Calculated properties

* GaBPSb (space group P3m1), neutral Sb-on-B antisite, 36-atom cell, from the pure elements: LDA (remark: doubtful: it includes the strain energy of another functional's geometry) E_form 2.04 eV
* Co7Cu (space group R-3m): PBEsol+DMFT maximum PM-phase persistent d-shell moment 0.810 μB, max. instantaneous d moment 1.622 μB
* AgPtSc (space group No. 129), neutral vacant Sc site (VSc), 24-atom simulation cell: PBEsol near-Fermi-level density of states (DOS, window half-width ≈ 0.4 eV) 0.481 states/eV per atom
* CN2Zr8 (space group No. 12), (001)-oriented surface, 14.6 Å thick: SOGGA computed bandgap energy 0.00 eV
* LaMg2Si2 (space group No. 139), neutral vacant Mg site (VMg), 25-site supercell, all Δμ = 0 relative to the elemental phases: r2SCAN E_form 1.40 eV
* B2LuO6Sc (space group No. 148): r2SCAN cell length a 4.838 Å, length of lattice vector c 15.72 Å
* Ba2O3Zn (space group No. 15), Fe replacing Zn (FeZn), 1 out of 4: r2SCAN+rVV10 cell spin magnetic moment 4 μB, maximum local spin moment 3.293 μB
* LaRu (space group P63/mmc): PBEsol bulk modulus 93 GPa
* CoGaGe (space group P4/nmm), (100) surface, 11.8 Å film: r2SCAN surface energy per unit area 1.35 J/m^2
* pyroxene-type iron metagermanate, (001)-oriented surface, 7.5 Å thick: PBEsol WF 5.01 eV
* Ge2O8SiTi (space group No. 47): HSE06 formation energy -2.34 eV per atom
* Hf2Te6V (space group No. 2), Cr replacing vanadium (Cr_V), 1 out of 4: PET-OMat-S (machine-learned potential) (remark: doubtful: it includes the strain energy of another functional's geometry) energy of substitution 0.25 eV
* C4HfMoZr2 (space group No. 2), N replacing C (NC) (next to 2 Hf, 1 Mo and 3 Zr), 1 out of 16: PET-MAD-S 1.6 (machine-learned potential) energy of substitution -2.00 eV
* C2Sc2V (space group No. 15): AM05 near-Fermi-level density of states (DOS, window half-width ≈ 0.2 eV) 0.575 states/eV per atom
* Mg5PdRh4 (space group No. 123): PBEsol (remark: without LO-TO splitting) highest-frequency Γ mode without LO–TO splitting 335 cm^-1
* Ca2IrSr (space group No. 63): r2SCAN+SOC (remark: doubtful: it includes the strain energy of another functional's geometry) formation energy -0.24 eV per atom
* MoPt4Rh4 (space group No. 139): SOGGA (remark: doubtful: it includes the strain energy of another functional's geometry) formation energy -0.19 eV per atom
* Co2FeNi4 (space group No. 8): PBEsol volume per atom 10.5 A^3/atom
* F2Rb (space group No. 139): PBEsol near-Fermi-level density of states (DOS, window half-width ≈ 0.4 eV) 0.848 states/eV per atom
* Au5Ag, (10-10) film, about 9 Å thick ({11-20} on the underlying hexagonal axes), with Ni for the outermost Au: PBEsol WF 4.79 eV
* ZnSnO3 (space group R3m): r2SCAN+D3(BJ) volume per atom 12.3 A^3/atom
* AgCNO (space group No. 11), P replacing O (PO), 1 out of 8: rVV10 (remark: doubtful: it relaxed to a cell whose proportions differ from the given one's by over 8%) cell spin magnetic moment 1 μB, maximum local spin moment 0.112 μB
* TaCo5 (space group Cmmm), Zr substituting for Ta, 1 in 6: PBEsol near-Fermi-level density of states (DOS, window half-width ≈ 0.4 eV) 1.099 states/eV per atom, spin polarisation near the Fermi level -34.62 %, cell spin magnetic moment 28.89 μB, maximum local spin moment 1.296 μB
* CrFe2Rh3 (space group No. 65), (010)-oriented surface, 5.6 Å thick: PBEsol (remark: doubtful) near-Fermi-level density of states (DOS, window half-width ≈ 0.2 eV) 1.299 states/eV per atom, spin polarisation near the Fermi level -0.32 %, maximum local spin moment 2.998 μB
* IrRuSi2Sr (space group No. 119), Ag replacing Ru (AgRu), 1 out of 5: OFR2 (remark: doubtful: it includes the strain energy of another functional's geometry) energy of substitution 1.50 eV
* BiZr (space group No. 129), neutral Bi self-interstitial (Bi_i), 32-atom supercell, Zr-rich conditions: PBEsol E_form 5.86 eV
* Nb2Ta, (001)-oriented slab, ~10 Å thick, outermost Nb replaced by V: LDA computed bandgap energy 0.00 eV
* Ti4TaN4 (space group I4/m), W substituting for Ti, 1 in 16: HSE06 near-Fermi-level density of states (DOS, window half-width ≈ 0.4 eV) 0.273 states/eV per atom
* V3Zn2N (space group P4132), (001) surface, 4.9 Å film: HISS WF 3.98 eV
* Ni2PtZn3Zr3 (space group No. 157), neutral vacant Zr site (VZr), 27-atom simulation cell: HISS near-Fermi-level density of states (DOS, window half-width ≈ 0.4 eV) 0.509 states/eV per atom
* ordered In0.5Ga0.5S0.75Se0.25 (space group No. 8), freestanding sheet, layer number N = 1: r2SCAN+D3(BJ) formation energy -0.69 eV per atom
* Fe2GePY (space group No. 107), S replacing P (SP), 1 out of 5: r2SCAN cell length a 3.889 Å, length of lattice vector c 9.701 Å, average bond length at the dopant site (4 nearest neighbors) 2.148 Å, change in average atomic volume -0.100 %